Relaxed structures from a DFT study of interstitial C near the interface of Al2O3 on 4H-SiC(0001)

They can include metastable forms and reference structures, such as a clean host or a free molecule. Learned potentials proposed many of the starting structures, and made any amorphous part.

A periodic cell (Al50C76H4O81Si75, charge +1, net moment 1 μB), relaxed in r2SCAN:
286
Lattice="11.0974 0 0 -0.4268 11.0892 0 0.2194 0.2714 24.2736" pbc="T T T"
C 8.181 0.785 0.11
C 5.593 9.619 0.128
C 10.327 3.066 0.219
C 7.315 3.731 0.205
C 4.283 4.412 0.151
C 6.494 6.638 0.178
C 3.435 7.494 0.236
C 0.457 8.186 0.2
C 8.721 8.908 0.175
C 2.591 10.467 0.243
C 0.07 0.084 0.27
C 5.177 1.504 0.308
C 2.217 2.32 0.369
C 1.296 5.217 0.372
C 9.463 5.963 0.421
Si 4.744 6.16 0.698
Si 6.949 8.4 0.66
Si 6.487 0.251 0.778
Si 8.607 2.508 0.781
Si 5.61 3.256 0.832
Si 3.919 9.203 0.829
Si 9.015 10.675 0.82
Si 0.463 1.829 0.875
Si 7.729 5.434 0.881
Si 1.716 6.995 0.854
Si 0.881 9.885 0.86
Si 3.495 1.056 0.97
Si 2.643 4.037 0.99
Si 10.707 4.723 1.045
Si 9.929 7.685 0.96
C 7.016 8.457 2.54
C 4.744 6.214 2.646
C 6.468 0.281 2.715
C 8.597 2.51 2.722
C 3.895 9.191 2.712
C 9.048 10.667 2.727
C 3.479 1.037 2.823
C 0.499 1.796 2.774
C 5.602 3.263 2.751
C 2.627 4.014 2.843
C 7.729 5.462 2.781
C 1.762 6.952 2.773
C 9.906 7.697 2.82
C 0.928 9.914 2.761
C 10.717 4.728 2.88
Si 5.292 7.969 3.024
Si 7.342 10.16 3.319
Si 1.759 0.546 3.41
Si 9.876 1.299 3.381
Si 6.888 2.016 3.358
Si 3.914 2.771 3.43
Si 8.992 4.223 3.426
Si 6.011 5 3.381
Si 3.06 5.75 3.4
Si 8.186 7.196 3.355
Si 2.196 8.676 3.391
Si 10.31 9.433 3.398
Si 4.346 10.876 3.403
Si 0.912 3.501 3.455
Si 0.069 6.463 3.45
C 5.616 8.047 4.785
C 7.339 10.183 5.247
C 1.746 0.544 5.307
C 9.865 1.3 5.288
C 6.865 2.006 5.275
C 3.889 2.756 5.322
C 0.889 3.489 5.335
C 8.985 4.231 5.316
C 5.991 4.995 5.305
C 2.996 5.692 5.312
C 0.057 6.446 5.332
C 8.214 7.183 5.272
C 2.114 8.675 5.302
C 10.281 9.431 5.295
C 4.304 10.863 5.313
C 4.709 7.801 5.697
Si 6.446 0.279 5.918
Si 3.449 1.037 5.941
Si 0.466 1.77 5.944
Si 8.564 2.508 5.93
Si 5.601 3.239 5.934
Si 10.7 4.723 5.95
Si 7.717 5.475 5.93
Si 9.899 7.693 5.929
Si 7.079 8.478 5.913
Si 0.862 9.923 5.94
Si 9.026 10.677 5.918
Si 2.585 3.962 5.953
Si 1.738 6.939 5.96
Si 4.642 6.015 6.097
Si 3.685 9.271 6.081
C 6.428 0.277 7.802
C 3.442 1.032 7.828
C 0.459 1.762 7.828
C 8.554 2.506 7.819
C 5.593 3.247 7.825
C 2.595 3.98 7.841
C 10.7 4.723 7.831
C 7.718 5.474 7.81
C 1.742 6.937 7.843
C 9.851 7.696 7.806
C 6.835 8.414 7.778
C 0.884 9.899 7.83
C 8.986 10.649 7.803
C 4.71 6.155 7.932
C 3.825 9.19 7.926
Si 8.122 0.778 8.45
Si 5.159 1.52 8.446
Si 8.563 8.922 8.448
Si 2.166 2.26 8.472
Si 10.264 2.989 8.45
Si 7.295 3.761 8.472
Si 4.299 4.435 8.52
Si 1.31 5.206 8.48
Si 9.424 5.974 8.454
Si 6.442 6.679 8.479
Si 3.428 7.428 8.52
Si 0.455 8.169 8.472
Si 5.57 9.657 8.476
Si 2.56 10.429 8.525
Si 10.697 11.123 8.454
C 8.097 0.771 10.342
C 5.156 1.533 10.316
C 10.25 2.976 10.329
C 9.437 5.991 10.321
C 8.548 8.926 10.319
C 10.702 11.105 10.333
C 2.174 2.266 10.379
C 7.299 3.786 10.385
C 4.303 4.455 10.394
C 1.311 5.192 10.381
C 6.447 6.692 10.358
C 3.431 7.426 10.399
C 0.463 8.153 10.361
C 5.566 9.637 10.374
C 2.576 10.421 10.408
Si 0.449 1.749 10.923
Si 8.533 2.493 10.915
Si 8.972 10.648 10.926
Si 6.386 0.278 10.996
Si 3.466 1.059 10.994
Si 5.605 3.243 10.963
Si 2.594 3.984 10.991
Si 10.67 4.717 10.955
Si 4.746 6.199 10.985
Si 1.723 6.905 11.001
Si 9.835 7.71 10.974
Si 6.853 8.411 11.015
Si 3.856 9.154 10.991
Si 0.876 9.871 10.984
Si 7.77 5.529 11.052
H 0.477 1.701 12.396
O 10.568 4.672 12.536
H 4.732 6.178 12.475
O 6.163 0.318 12.62
O 8.413 2.437 12.572
O 5.593 3.178 12.628
O 9.727 7.893 12.622
O 6.894 8.283 12.611
O 3.745 9.244 12.638
O 0.856 9.665 12.622
O 9.053 10.733 12.556
O 3.618 1.149 12.663
O 2.737 4.001 12.665
O 7.99 5.697 12.679
O 1.802 6.858 12.66
Al 4.241 10.818 13.501
Al 3.974 2.883 13.607
Al 8.103 7.434 13.575
Al 9.345 4.127 13.679
Al 1.984 8.477 13.711
Al 10.171 9.433 13.712
Al 9.561 1.053 13.761
Al 6.897 2.375 13.782
Al 2.541 5.43 13.954
O 10.317 2.635 14.133
O 10.499 11.136 14.4
O 7.956 1.034 14.612
O 7.734 3.78 14.607
O 8.691 8.92 14.623
O 2.7 10.16 14.61
O 5.134 1.941 14.656
O 3.926 4.399 14.743
O 2.873 7.095 14.739
O 0.45 8.723 14.793
O 2.051 1.741 14.856
Al 1.11 11.114 14.877
O 1.25 4.581 14.972
Al 0.697 2.839 15.053
O 9.754 5.255 15.056
O 5.154 10.448 15.139
O 7.605 6.831 15.244
Al 7.926 5.152 15.746
Al 6.684 11.176 15.779
Al 0.123 5.519 15.993
Al 3.826 9.62 16.075
Al 8.141 8.391 16.226
Al 4.748 1.391 16.272
Al 4.447 4.415 16.425
Al 2.849 7.175 16.499
O 10.955 2.41 16.623
Al 0.375 8.618 16.618
O 0.595 10.709 16.605
O 0.989 6.894 16.663
O 6.24 4.399 16.759
O 4.535 8.008 16.821
O 6.409 1.382 16.902
O 2.317 8.897 16.853
O 7.37 10.017 16.898
O 3.478 11.129 17.032
O 4.063 2.795 17.143
O 9.7 8.452 17.154
O 8.888 5.083 17.324
O 3.262 5.548 17.272
Al 0.231 0.969 17.558
O 0.338 4.715 17.642
Al 6.854 2.955 17.688
Al 10.032 3.585 17.748
O 7.293 7.451 17.716
Al 1.917 10.465 17.853
O 8.531 2.634 18.082
Al 5.632 7.784 18.2
O 1.846 1.13 18.366
Al 1.873 5.192 18.401
Al 8.665 6.509 18.359
O 9.65 11.23 18.52
Al 3.28 2.142 18.582
O 0.585 9.082 18.591
Al 7.12 10.32 18.676
O 5.539 9.492 18.872
Al 9.905 9.112 18.973
O 10.637 2.615 19.218
O 2.382 3.584 19.199
Al 9.151 1.468 19.39
O 6.174 3.463 19.351
O 9.841 7.264 19.431
O 2.678 10.032 19.362
O 4.605 1.204 19.462
O 5.364 6.457 19.502
O 7.37 0.818 19.556
O 8.18 9.298 19.596
Al 4.303 10.487 19.642
O 1.692 6.45 19.678
O 8.146 5.534 19.766
Al 1.781 8.424 19.808
Al 6.488 5.121 19.923
Al 1.016 2.846 20.092
Al 5.932 2.046 20.44
O 3.396 8.142 20.563
Al 9.446 6.295 20.918
O 10.224 9.743 20.871
O 1.53 1.376 21.014
Al 4.425 6.894 21.035
O 9.63 1.18 21.194
O 0.683 4.18 21.18
Al 1.517 5.807 21.416
Al 8.558 9.198 21.375
O 4.529 10.339 21.407
Al 11.17 0.276 21.469
O 1.374 9.079 21.503
O 4.429 2.556 21.592
O 3.427 5.472 21.589
O 11.038 6.831 21.74
O 8.31 7.416 21.722
O 7.209 2.34 21.788
O 6.455 5.144 21.765
O 5.734 7.881 21.829
O 9.256 4.693 22.016
Al 3.041 9.337 21.995
O 7.307 10.358 21.958
Al 2.984 1.445 22.102
Al 8.273 0.95 22.363
Al 5.777 9.608 22.433
Al 7.663 3.957 22.506
Al 6.896 6.784 22.526
Al 0.044 8.491 22.528
Al 3.945 4.058 22.592
Al 10.852 4.194 22.725
O 2.763 10.961 23.002
O 0.432 0.412 23.123
O 3.502 8.029 23.084
O 9.46 9.189 23.06
O 2.612 2.812 23.169
O 1.241 5.245 23.218
H 5.364 1.775 23.487
H 9.729 6.273 23.606

A periodic cell (Al50C76H4O81Si75, charge +1, net moment 1 μB), relaxed in r2SCAN:
286
Lattice="11.0974 0 0 -0.4268 11.0892 0 0.2194 0.2714 24.2736" pbc="T T T"
C 8.169 0.771 0.113
C 4.265 4.367 0.104
C 5.584 9.603 0.116
C 10.315 3.054 0.217
C 7.303 3.715 0.201
C 6.484 6.619 0.16
C 3.421 7.473 0.2
C 0.435 8.173 0.203
C 8.7 8.892 0.193
C 2.563 10.455 0.204
C 0.048 0.069 0.279
C 5.165 1.477 0.299
C 2.199 2.302 0.357
C 1.285 5.203 0.368
C 9.452 5.95 0.42
Si 4.723 6.107 0.623
Si 6.928 8.379 0.664
Si 6.478 0.233 0.778
Si 8.596 2.495 0.782
Si 5.597 3.23 0.813
Si 1.702 6.983 0.846
Si 3.89 9.202 0.768
Si 8.993 10.658 0.836
Si 0.446 1.814 0.877
Si 7.72 5.42 0.875
Si 0.862 9.87 0.86
Si 3.477 1.038 0.953
Si 2.63 4.018 0.977
Si 10.696 4.711 1.045
Si 9.909 7.67 0.973
C 4.713 6.12 2.529
C 6.952 8.425 2.578
C 3.853 9.216 2.637
C 6.46 0.265 2.716
C 8.588 2.499 2.723
C 5.589 3.235 2.735
C 9.014 10.643 2.746
C 3.461 1.026 2.81
C 0.481 1.781 2.776
C 2.611 3.998 2.833
C 7.718 5.451 2.777
C 1.752 6.947 2.768
C 9.873 7.685 2.835
Si 5.186 7.893 2.836
C 0.909 9.901 2.764
C 10.708 4.721 2.88
Si 6.002 4.969 3.345
Si 1.744 0.535 3.41
Si 9.858 1.282 3.389
Si 6.881 2.001 3.356
Si 3.9 2.76 3.421
Si 8.984 4.215 3.427
Si 3.051 5.739 3.383
Si 8.144 7.186 3.382
Si 2.195 8.67 3.39
Si 10.294 9.421 3.409
Si 7.305 10.129 3.35
Si 4.334 10.877 3.385
Si 0.901 3.49 3.454
Si 0.055 6.458 3.455
C 4.888 7.802 4.533
C 1.747 0.541 5.306
C 9.856 1.288 5.295
C 6.867 2.01 5.274
C 3.889 2.755 5.313
C 0.897 3.495 5.334
C 8.987 4.236 5.318
C 5.991 4.998 5.279
C 3.035 5.719 5.307
C 0.05 6.46 5.337
C 8.134 7.207 5.3
C 2.184 8.678 5.313
C 10.289 9.425 5.305
C 7.298 10.137 5.279
C 4.31 10.868 5.303
C 5.198 7.993 5.777
Si 6.447 0.286 5.924
Si 3.451 1.035 5.934
Si 0.467 1.77 5.943
Si 8.567 2.51 5.933
Si 5.598 3.246 5.923
Si 2.601 3.981 5.946
Si 7.712 5.477 5.932
Si 9.866 7.7 5.938
Si 0.889 9.913 5.945
Si 9.011 10.657 5.928
Si 10.706 4.729 5.951
Si 4.692 6.093 6.049
Si 1.755 6.951 5.957
Si 6.993 8.471 6.067
Si 3.782 9.25 6.083
C 6.441 0.288 7.813
C 3.456 1.041 7.823
C 0.475 1.773 7.827
C 8.565 2.514 7.822
C 5.604 3.263 7.815
C 2.612 3.997 7.833
C 10.713 4.732 7.833
C 7.728 5.485 7.817
C 1.762 6.947 7.842
C 9.865 7.705 7.819
C 0.903 9.904 7.834
C 9.004 10.656 7.818
C 4.743 6.201 7.899
C 6.912 8.446 7.916
C 3.861 9.2 7.93
Si 5.171 1.534 8.445
Si 8.138 0.787 8.458
Si 2.183 2.274 8.464
Si 10.277 2.998 8.451
Si 7.307 3.771 8.472
Si 4.317 4.465 8.494
Si 1.325 5.219 8.476
Si 9.438 5.983 8.462
Si 6.473 6.701 8.515
Si 3.449 7.447 8.517
Si 0.473 8.174 8.474
Si 8.608 8.939 8.509
Si 5.602 9.672 8.524
Si 2.581 10.435 8.521
Si 10.717 11.135 8.456
C 5.171 1.548 10.316
C 10.266 2.986 10.33
C 9.453 6.001 10.331
C 10.723 11.119 10.338
C 8.115 0.78 10.352
C 2.192 2.281 10.371
C 7.314 3.795 10.384
C 4.321 4.479 10.374
C 1.327 5.205 10.376
C 6.465 6.698 10.389
C 3.453 7.441 10.401
C 0.483 8.162 10.366
C 8.587 8.942 10.371
C 5.585 9.656 10.414
C 2.595 10.432 10.408
Si 0.469 1.764 10.924
Si 8.549 2.504 10.917
Si 8.997 10.664 10.946
Si 6.404 0.301 11.013
Si 3.48 1.072 10.99
Si 5.617 3.261 10.957
Si 2.613 4 10.978
Si 10.688 4.726 10.958
Si 4.76 6.211 10.994
Si 1.744 6.916 11
Si 9.863 7.717 11
Si 6.879 8.423 11.043
Si 3.872 9.169 11.004
Si 0.894 9.883 10.987
Si 7.789 5.532 11.065
H 0.504 1.721 12.397
O 10.591 4.676 12.539
H 4.726 6.178 12.483
O 6.179 0.363 12.64
O 8.421 2.455 12.573
O 5.599 3.197 12.623
O 6.914 8.279 12.637
O 0.871 9.677 12.626
O 9.072 10.752 12.574
O 3.624 1.163 12.66
O 2.756 4.017 12.654
O 8.022 5.684 12.694
O 1.819 6.868 12.659
O 9.757 7.886 12.65
O 3.752 9.264 12.651
Al 4.247 10.846 13.511
Al 3.987 2.902 13.599
Al 8.13 7.433 13.591
Al 9.343 4.141 13.667
Al 1.995 8.491 13.713
Al 10.183 9.443 13.725
Al 9.573 1.065 13.778
Al 6.902 2.371 13.773
Al 2.547 5.443 13.947
O 10.323 2.648 14.132
O 10.507 11.145 14.418
O 7.966 1.041 14.62
O 7.734 3.778 14.611
O 8.704 8.926 14.634
O 2.707 10.174 14.622
O 5.13 1.944 14.651
O 3.931 4.412 14.74
O 2.877 7.107 14.743
O 0.464 8.737 14.801
O 2.055 1.747 14.868
Al 1.117 11.121 14.89
O 1.258 4.59 14.968
Al 0.702 2.847 15.052
O 9.756 5.263 15.052
O 5.156 10.463 15.148
O 7.612 6.835 15.252
Al 7.928 5.151 15.743
Al 6.689 11.186 15.784
Al 0.127 5.525 15.986
Al 3.829 9.626 16.082
Al 8.142 8.396 16.232
Al 4.745 1.393 16.268
Al 4.446 4.421 16.424
Al 2.851 7.18 16.501
O 10.952 2.412 16.619
Al 0.377 8.624 16.624
O 0.597 10.713 16.616
O 0.99 6.899 16.664
O 6.238 4.407 16.761
O 4.539 8.011 16.819
O 6.405 1.389 16.9
O 2.323 8.902 16.872
O 7.37 10.022 16.901
O 3.478 11.134 17.045
O 4.063 2.8 17.138
O 9.7 8.455 17.158
O 8.886 5.081 17.32
O 3.261 5.553 17.273
Al 0.228 0.975 17.561
O 0.336 4.716 17.635
Al 6.85 2.961 17.682
Al 10.028 3.586 17.739
O 7.292 7.456 17.72
Al 1.915 10.474 17.864
O 8.526 2.634 18.077
Al 5.628 7.782 18.201
O 1.842 1.143 18.368
Al 1.869 5.194 18.398
Al 8.661 6.505 18.355
O 9.65 11.23 18.526
Al 3.282 2.148 18.577
O 0.579 9.08 18.593
Al 7.115 10.319 18.678
O 5.534 9.493 18.871
Al 9.899 9.107 18.972
O 10.629 2.616 19.209
O 2.38 3.587 19.2
O 6.168 3.459 19.347
Al 9.144 1.47 19.386
O 9.836 7.259 19.43
O 2.653 10.056 19.39
O 4.604 1.201 19.452
O 5.361 6.451 19.497
O 7.364 0.818 19.554
O 8.178 9.301 19.598
Al 4.294 10.485 19.639
O 1.678 6.448 19.678
O 8.144 5.523 19.758
Al 1.772 8.41 19.798
Al 6.484 5.115 19.917
Al 1.009 2.843 20.081
Al 5.929 2.036 20.43
O 3.406 8.146 20.521
Al 9.437 6.283 20.912
O 10.218 9.735 20.891
O 1.501 1.37 21.011
Al 4.412 6.889 21.024
O 9.613 1.184 21.191
O 0.671 4.173 21.175
Al 1.498 5.803 21.414
Al 8.548 9.191 21.377
O 4.524 10.337 21.406
Al 11.147 0.278 21.472
O 1.364 9.026 21.495
O 4.405 2.542 21.576
O 3.41 5.468 21.577
O 11.016 6.813 21.745
O 8.299 7.409 21.704
O 7.191 2.33 21.79
O 6.451 5.137 21.756
O 5.722 7.873 21.823
O 9.243 4.68 22.012
Al 3.027 9.334 21.963
O 7.298 10.354 21.951
Al 2.963 1.437 22.082
Al 8.261 0.944 22.364
Al 5.772 9.598 22.421
Al 7.651 3.948 22.503
Al 6.891 6.775 22.51
Al 0.022 8.479 22.527
Al 3.911 4.036 22.564
Al 10.84 4.183 22.72
O 2.715 10.953 22.969
O 0.384 0.386 23.13
O 3.479 8.021 23.051
O 9.43 9.162 23.073
O 2.578 2.793 23.156
O 1.231 5.233 23.214
H 5.355 1.742 23.478
H 9.726 6.268 23.605

A periodic cell (Al50C76H4O81Si75, charge +2), relaxed in r2SCAN:
286
Lattice="11.0974 0 0 -0.4268 11.0892 0 0.2194 0.2714 24.2736" pbc="T T T"
C 8.167 0.775 0.118
C 4.27 4.353 0.067
C 6.534 6.645 0.13
C 10.322 3.063 0.216
C 7.312 3.722 0.192
C 0.429 8.193 0.206
C 5.574 9.603 0.169
C 0.049 0.073 0.291
C 5.165 1.474 0.299
C 3.436 7.475 0.262
C 8.664 8.896 0.268
C 2.579 10.446 0.281
C 2.206 2.313 0.367
C 1.289 5.217 0.362
C 9.472 5.965 0.413
Si 4.779 6.1 0.386
Si 6.48 0.238 0.792
Si 8.605 2.496 0.778
Si 5.614 3.217 0.79
Si 6.876 8.392 0.77
Si 0.448 1.822 0.88
Si 7.752 5.42 0.853
Si 1.685 6.995 0.852
Si 3.921 9.189 0.892
Si 0.86 9.88 0.883
Si 8.991 10.668 0.851
Si 3.479 1.05 0.974
Si 2.628 4.041 0.969
Si 10.704 4.719 1.04
Si 9.903 7.687 0.983
C 5.041 5.861 2.244
C 6.455 0.273 2.724
C 8.594 2.507 2.722
C 5.595 3.199 2.724
C 6.868 8.424 2.721
C 3.446 1.077 2.823
C 0.479 1.797 2.778
C 2.618 4.042 2.839
C 7.768 5.459 2.761
C 1.683 6.99 2.779
C 9.841 7.708 2.843
C 3.845 9.257 2.781
C 0.89 9.927 2.781
C 9.011 10.661 2.756
C 10.72 4.736 2.878
C 4.402 6.568 3.075
Si 1.735 0.557 3.429
Si 9.861 1.293 3.403
Si 6.904 1.978 3.372
Si 9.023 4.206 3.437
Si 6.194 4.795 3.42
Si 8.136 7.203 3.428
Si 2.146 8.714 3.439
Si 10.279 9.44 3.431
Si 7.32 10.166 3.389
Si 4.316 10.96 3.428
Si 3.894 2.788 3.453
Si 0.891 3.491 3.467
Si -0.007 6.483 3.477
Si 5.189 8.218 3.514
Si 2.775 5.734 3.565
C 1.744 0.558 5.315
C 9.856 1.302 5.301
C 6.868 2.029 5.277
C 3.883 2.785 5.328
C 0.897 3.509 5.341
C 8.993 4.245 5.319
C 6.003 4.997 5.265
C 0.032 6.476 5.348
C 8.135 7.213 5.313
C 2.171 8.691 5.326
C 10.282 9.44 5.315
C 7.298 10.165 5.289
C 4.308 10.919 5.311
C 2.991 5.737 5.386
C 5.168 7.993 5.352
Si 6.446 0.307 5.937
Si 8.569 2.521 5.945
Si 5.594 3.258 5.942
Si 7.725 5.491 5.947
Si 4.731 6.238 5.948
Si 9.002 10.67 5.941
Si 3.447 1.053 5.952
Si 0.463 1.781 5.958
Si 2.592 3.989 5.992
Si 10.704 4.742 5.968
Si 1.719 6.987 6.002
Si 9.847 7.718 5.955
Si 6.889 8.459 5.975
Si 3.863 9.212 5.98
Si 0.887 9.927 5.958
C 6.436 0.305 7.813
C 3.451 1.054 7.825
C 0.469 1.784 7.833
C 8.561 2.527 7.825
C 5.601 3.279 7.815
C 10.706 4.743 7.839
C 7.721 5.493 7.815
C 4.739 6.231 7.821
C 9.851 7.717 7.822
C 6.866 8.448 7.839
C 0.896 9.915 7.833
C 8.996 10.669 7.819
C 2.603 4.005 7.853
C 1.742 6.963 7.861
C 3.874 9.19 7.85
Si 5.165 1.548 8.448
Si 8.132 0.799 8.462
Si 2.178 2.279 8.48
Si 10.273 3.008 8.46
Si 7.303 3.784 8.477
Si 4.317 4.502 8.467
Si 1.315 5.231 8.491
Si 9.429 5.995 8.467
Si 6.451 6.718 8.482
Si 3.453 7.46 8.485
Si 0.457 8.193 8.486
Si 8.572 8.945 8.473
Si 5.587 9.676 8.491
Si 2.593 10.427 8.486
Si 10.711 11.144 8.462
C 8.11 0.793 10.35
C 5.166 1.562 10.311
C 10.261 2.996 10.333
C 9.445 6.01 10.33
C 8.565 8.949 10.341
C 10.717 11.128 10.338
C 2.188 2.287 10.378
C 7.31 3.807 10.383
C 4.318 4.499 10.352
C 1.318 5.214 10.382
C 6.454 6.713 10.359
C 3.448 7.451 10.371
C 0.471 8.175 10.367
C 5.576 9.667 10.384
C 2.598 10.433 10.378
Si 0.464 1.772 10.93
Si 8.544 2.515 10.919
Si 5.611 3.276 10.948
Si 8.988 10.668 10.935
Si 6.398 0.307 11
Si 3.479 1.073 10.982
Si 2.614 4.011 10.972
Si 10.679 4.737 10.963
Si 4.754 6.228 10.975
Si 1.74 6.929 10.989
Si 9.847 7.731 10.986
Si 6.863 8.434 11.021
Si 3.869 9.175 10.983
Si 0.896 9.894 10.979
Si 7.775 5.55 11.056
H 0.494 1.728 12.402
O 10.574 4.68 12.543
H 4.724 6.2 12.464
O 6.178 0.361 12.627
O 8.426 2.462 12.574
O 5.596 3.203 12.613
O 2.764 4.023 12.645
O 1.824 6.88 12.646
O 9.74 7.903 12.634
O 6.897 8.299 12.617
O 3.753 9.263 12.63
O 0.881 9.695 12.619
O 9.069 10.75 12.564
O 3.624 1.157 12.653
O 7.989 5.716 12.681
Al 4.25 10.838 13.497
Al 3.993 2.902 13.589
Al 8.106 7.443 13.574
Al 9.351 4.118 13.678
Al 2.001 8.49 13.697
Al 10.172 9.444 13.713
Al 9.572 1.057 13.776
Al 6.899 2.37 13.767
Al 2.553 5.437 13.944
O 10.327 2.637 14.145
O 10.5 11.137 14.418
O 7.964 1.039 14.614
O 5.138 1.948 14.643
O 7.733 3.778 14.604
O 8.691 8.933 14.623
O 2.712 10.159 14.612
O 3.933 4.405 14.736
O 2.879 7.099 14.735
O 0.464 8.738 14.781
O 2.056 1.726 14.868
Al 1.116 11.101 14.872
O 1.262 4.577 14.965
Al 0.711 2.832 15.059
O 9.756 5.256 15.053
O 5.156 10.464 15.141
O 7.614 6.839 15.248
Al 7.931 5.152 15.729
Al 6.692 11.179 15.777
Al 0.131 5.515 15.978
Al 3.828 9.621 16.07
Al 8.149 8.396 16.22
Al 4.747 1.382 16.255
Al 4.447 4.41 16.418
Al 2.851 7.172 16.492
O 10.967 2.397 16.634
Al 0.385 8.622 16.6
O 0.606 10.694 16.61
O 0.987 6.894 16.653
O 6.237 4.403 16.761
O 4.542 8.011 16.814
O 6.406 1.379 16.898
O 2.32 8.89 16.861
O 7.371 10.019 16.904
O 3.479 11.127 17.038
O 4.063 2.788 17.132
O 9.711 8.47 17.142
O 8.878 5.058 17.315
O 3.264 5.546 17.27
Al 0.241 0.948 17.552
O 0.335 4.711 17.633
Al 6.861 2.953 17.664
Al 10.034 3.572 17.741
O 7.311 7.454 17.721
Al 1.925 10.454 17.86
O 8.533 2.611 18.072
Al 5.644 7.781 18.178
Al 8.666 6.481 18.342
O 1.845 1.118 18.385
Al 1.872 5.182 18.389
O 9.674 11.224 18.548
Al 3.287 2.129 18.568
O 0.582 9.087 18.616
Al 7.12 10.316 18.677
Al 9.9 9.085 18.944
O 5.552 9.473 18.893
O 10.621 2.63 19.24
O 2.387 3.572 19.196
O 6.18 3.446 19.343
Al 9.157 1.466 19.389
O 9.846 7.248 19.4
O 2.691 10.006 19.365
O 4.612 1.184 19.454
O 5.381 6.443 19.482
O 7.366 0.811 19.567
O 8.203 9.322 19.607
Al 4.31 10.473 19.647
O 1.691 6.443 19.67
O 8.163 5.508 19.756
Al 1.78 8.417 19.813
Al 6.503 5.1 19.897
Al 1.02 2.831 20.083
Al 5.952 2.014 20.41
O 3.383 8.117 20.594
Al 9.465 6.287 20.888
O 1.509 1.357 21.033
Al 4.432 6.864 20.984
O 10.219 9.695 20.985
O 9.615 1.157 21.203
O 0.698 4.171 21.181
Al 1.506 5.816 21.4
Al 8.525 9.202 21.39
O 4.511 10.326 21.423
Al 11.155 0.268 21.483
O 1.373 9.077 21.51
O 4.406 2.514 21.582
O 3.427 5.463 21.579
O 6.472 5.141 21.749
O 11.031 6.837 21.734
O 8.317 7.414 21.66
O 7.199 2.33 21.791
O 5.708 7.853 21.848
O 9.262 4.689 22.014
Al 3.028 9.33 22.004
O 7.264 10.35 21.971
Al 2.973 1.405 22.105
Al 8.255 0.936 22.366
Al 7.67 3.946 22.483
Al 3.894 4.003 22.528
Al 6.931 6.782 22.465
Al -0.015 8.535 22.498
Al 5.746 9.587 22.461
Al 10.856 4.185 22.713
O 2.758 10.942 23.04
O 0.392 0.346 23.144
O 3.494 8.072 23.133
O 9.348 9.135 23.133
O 2.577 2.782 23.164
O 1.239 5.246 23.213
H 5.348 1.725 23.479
H 9.766 6.292 23.6
